First-principles data

compound & space group & system & functional & remark & result \\
\hline
SiF4 & C2/c & +2% biaxial strain in the (001) plane, other dimensions held & vdW-DF-C09 & - & elastic strain energy 1.841 meV atom⁻¹; average of the two in-plane principal stresses (tension taken as positive) 1.156 GPa \\
K2PbCd2Te4 & C2/m & -2% uniaxial strain along [100] & r2SCAN & - & elastic strain energy 1.947 meV atom⁻¹; longitudinal stress in uniaxial tension (+) or compression (−) -0.808 GPa \\
Y$_5$Cu$_4$Ga intermetallic & P4/mmm & [001] axis strained uniaxially by +1.2% & PET-MAD-S 1.6 (machine-learned potential) & - & elastic strain energy 0.785 meV atom⁻¹; longitudinal stress in uniaxial tension (+) or compression (−) 0.970 GPa \\
TiMo$_3$N$_4$ (titanium molybdenum nitride) & P2/m & (001) biaxial strain, ε = +4.5% & PET-MAD-S 1.6 (machine-learned potential) & - & elastic strain energy 49.81 meV atom⁻¹; average of the two in-plane principal stresses (tension taken as positive) 16.61 GPa \\
C6Cl4S4 & P21/c & -1.2% uniaxial strain along [001] & SevenNet-l3i5+D3(BJ) (machine-learned potential) & doubtful: it relaxed to a cell whose proportions differ from the given one's by over 8% & elastic strain energy 0.054 meV atom⁻¹; longitudinal stress in uniaxial tension (+) or compression (−) -0.069 GPa \\
Ru$_4$CoAu$_4$ intermetallic & I4/mmm & -3.6% (100) biaxial strain, out-of-plane dimension fixed & HSE06 & doubtful & elastic strain energy 49.82 meV atom⁻¹; average of the two in-plane principal stresses (tension taken as positive) -15.74 GPa \\
POI$_3$ & Pmn2$_1$ & [001] axis strained uniaxially by +1.5% & PET-MAD-S 1.6+D3(BJ) (machine-learned potential) & - & elastic strain energy 0.188 meV atom⁻¹; longitudinal stress in uniaxial tension (+) or compression (−) 0.103 GPa \\
Sc$_3$TaCo$_4$ intermetallic & P4/mmm & (001) biaxial strain, ε = -2% & MACE-MPA-0 (machine-learned potential) & - & elastic strain energy 9.778 meV atom⁻¹; average of the two in-plane principal stresses (tension taken as positive) -5.159 GPa \\
SrO (strontium oxide) & P6$_3$/mmc & (11$\bar{2}$0) biaxial strain, ε = +2% & rigid-ion Morse (force field) & - & elastic strain energy 6.315 meV atom⁻¹; average of the two in-plane principal stresses (tension taken as positive) 2.916 GPa \\
PbSn4S5 & R-3m & +2.4% uniaxial strain along [0001] & PET-OMat-S (machine-learned potential) & - & elastic strain energy 1.820 meV atom⁻¹; longitudinal stress in uniaxial tension (+) or compression (−) 0.998 GPa \\
AlN (aluminum nitride) & - & +3% shear deformation between [1$\bar{1}$00] and [11$\bar{2}$0] & PET-OMAD-S (machine-learned potential) & - & elastic strain energy 3.521 meV atom⁻¹; shear stress 3.550 GPa \\
TiSSe & - & sheet, +4% in-plane uniaxial strain perpendicular to the shortest lattice vector & GFN1-xTB (tight binding) & - & elastic strain energy 6.887 meV atom⁻¹; uniaxial stress as force per unit width (positive for tension) 1.627 N/m \\